First-principles data

crystal & symmetry & theory & remark & result \\
\hline
SrAs$_{2}$O$_{6}$ & P$\bar{3}$1m & DFT (r2SCAN) & - & STH binding energy 0.90 eV; STH level depth 2.24 eV \\
Li$_{2}$CaO$_{2}$ & P$\bar{3}$m1 & DFT (r2SCAN) & - & STH binding energy 0.41 eV; STH level depth 1.64 eV \\
Zn$_{2}$P$_{2}$O$_{7}$ & P2$_{1}$/c & DFT (r2SCAN) & - & STH binding energy 0.74 eV; STH level depth 2.27 eV \\
Li2GeF6 & P42/mnm & DFT (r2SCAN) & - & STH binding energy 1.67 eV; STH level depth 4.31 eV \\
Ba$_{3}$Sc$_{2}$O$_{5}$S & P4/mmm & DFT (r2SCAN) & - & STH binding energy 0.20 eV; STH level depth 0.77 eV \\
Si$_{3}$O$_{5}$Br$_{2}$ & I$\bar{4}$ & DFT (r2SCAN) & - & STH binding energy 0.96 eV; STH level depth 2.35 eV \\
high-temperature monoclinic BiPO$_{4}$ & - & DFT (r2SCAN) & - & STH binding energy 0.57 eV; STH level depth 1.83 eV \\
Ba$_{2}$Sr(O$_{2}$)$_{3}$ & Immm & r2SCAN+rVV10 & - & STH binding energy 0.92 eV; STH level depth 2.20 eV \\
PON & P222$_{1}$ & DFT (r2SCAN) & - & STH binding energy 0.70 eV; STH level depth 1.84 eV \\
Ruddlesden-Popper Cs$_{2}$CdCl$_{4}$ & - & DFT (r2SCAN) & - & STH binding energy 0.87 eV; STH level depth 2.61 eV; self-trapped hole (STH) migration energy 0.20 eV \\
Ca$_{2}$(PO$_{4}$)Br & Pbcm & DFT (r2SCAN) & - & STH binding energy 0.84 eV; STH level depth 2.12 eV \\
PbMoO$_{4}$ & P2$_{1}$3 & DFT (r2SCAN) & - & STH binding energy 0.63 eV; STH level depth 1.94 eV \\
K$_{2}$MgCl$_{4}$ & I4/mmm & r2SCAN+rVV10 & - & STH binding energy 1.08 eV; STH level depth 3.65 eV \\
B2 KCl & Pm$\bar{3}$m & r2SCAN+rVV10 & - & STH binding energy 0.81 eV; STH level depth 2.57 eV; self-trapped hole (STH) migration energy 0.20 eV \\
TlSbF$_{6}$ & R$\bar{3}$ & DFT (r2SCAN) & - & STH binding energy 1.25 eV; STH level depth 2.98 eV; self-trapped hole (STH) migration energy 0.41 eV \\
CaGeCl$_{4}$ & C2/m & r2SCAN+rVV10 & - & STH binding energy 1.07 eV; STH level depth 2.52 eV \\
BaBe$_{3}$O$_{4}$H & Pmn2$_{1}$ & DFT (r2SCAN) & - & STH binding energy 0.60 eV; STH level depth 1.63 eV \\
Ba$_{2}$Ca(O$_{2}$)$_{3}$ & C2/c & r2SCAN+rVV10 & - & STH binding energy 1.12 eV; STH level depth 2.53 eV \\
YTiO$_{3}$Br & C2/m & DFT (r2SCAN) & - & STH binding energy 0.56 eV; STH level depth 1.69 eV \\
cubic perovskite RbPaO$_{3}$ & - & DFT (r2SCAN) & no self-trapped carrier was found & STH binding energy 0.00 eV \\
MgAl$_{2}$O$_{4}$ spinel & Fd$\bar{3}$m & DFT (r2SCAN) & - & STH binding energy 0.67 eV; STH level depth 2.09 eV \\
KAsF$_{6}$ & R$\bar{3}$ & DFT (r2SCAN) & - & STH binding energy 1.58 eV; STH level depth 4.18 eV \\
γ-AlO(OH) & Cmc2$_{1}$ & r2SCAN+rVV10 & - & STH binding energy 0.68 eV; STH level depth 2.90 eV \\
C11H9O10 & P-3 & r2SCAN+rVV10 & - & STH binding energy 0.07 eV; STH level depth 0.50 eV \\
CsAlO$_{2}$ & Fd$\bar{3}$m & DFT (r2SCAN) & - & STH binding energy 0.37 eV; STH level depth 0.97 eV \\
ordered Cs$_{0.2}$Rb$_{0.8}$F & I4/m & DFT (r2SCAN) & - & STH binding energy 0.99 eV; STH level depth 4.08 eV \\
sillimanite (Al2SiO5) & Pnma & DFT (r2SCAN) & - & STH binding energy 1.07 eV; STH level depth 2.77 eV \\
SrHfO$_{3}$ & Pnma & r2SCAN+rVV10 & - & STH binding energy 0.54 eV; STH level depth 1.59 eV \\
ScO(OH) & Pnma & r2SCAN+rVV10 & - & STH binding energy 0.42 eV; STH level depth 2.10 eV \\
Ba(OH)$_{2}$·H$_{2}$O & Pmc2$_{1}$ & r2SCAN+rVV10 & - & STH binding energy 0.92 eV; STH level depth 2.39 eV \\
ordered Cs$_{0.5}$Rb$_{0.5}$F & P4/mmm & DFT (r2SCAN) & - & STH binding energy 0.93 eV; STH level depth 4.10 eV \\
Na3Sc2(PO4)3 & C2/c & DFT (r2SCAN) & - & STH binding energy 0.82 eV; STH level depth 2.43 eV \\